First-principles data

Crystal	Symmetry	Case	Theory	Result
intermetallic Mg₃In	P6₃/mmc	-	AM05	DOS near EF (about ±0.4 eV) 0.413 states/eV per atom
magnesium ruthenium cobalt silicide MgRuCoSi	F4̄3m	neutral Ru-on-Co antisite defect, 32-atom supercell	r2SCAN+rVV10	DOS near EF (about ±0.4 eV) 0.588 states/eV per atom
yttrium hafnium nitride Y₂HfN₃	I4/mmm	-	DFT (r2SCAN)	DOS near EF (about ±0.4 eV) 0.174 states/eV per atom
zirconium gallium oxide Zr₅Ga₃O	P6₃/mcm	-	hybrid DFT (HSE06)	DOS near EF (about ±0.4 eV) 0.425 states/eV per atom
Co2HfSi2	I4/mmm	-	r2SCAN+rVV10+SOC	DOS near EF (about ±0.4 eV) 0.467 states/eV per atom
Ir2Si	Pnma	Au substituting for Si, 1 in 8	DFT (r2SCAN)	DOS near EF (about ±0.4 eV) 0.514 states/eV per atom
intermetallic Mg₃TiNi₄	P4/mmm	Cu incorporated on the Ni sublattice (9-fold site), on 1 of 16 sublattice sites	r2SCAN+rVV10	DOS near EF (about ±0.4 eV) 0.581 states/eV per atom
InSb4Te7	P-3m1	neutral In-on-Sb antisite (site 1 of 2), 36-atom cell	r2SCAN+D3(BJ)	DOS near EF (about ±0.4 eV) 0.218 states/eV per atom
intermetallic Pd₂In₃	P3̄m1	-	optB88-vdW	DOS near EF (about ±0.4 eV) 0.293 states/eV per atom
B1 HfC	-	-	DFT (r2SCAN)	DOS near EF (about ±0.4 eV) 0.114 states/eV per atom
USAs	P4/nmm	neutral interstitial As, 24-atom supercell	DFT (PBEsol)	DOS near EF (about ±0.4 eV) 1.643 states/eV per atom; spin polarisation of the electronic states near the Fermi level 64.84 %; total spin moment per cell 15.35 μ_B; largest single-site spin moment (m_max) 1.710 μ_B
Sc₂PAs	P4/mmm	Sn incorporated on the As sublattice, on 1 of 8 sublattice sites	r2SCAN-L	DOS near EF (about ±0.4 eV) 0.208 states/eV per atom